Calculated properties

Formula	Functional	Calculated bandgap [eV]	experimental value
distorted 1T-niobium(IV) telluride	PBE	0.00	band gap = 0 eV (a metal, no gap)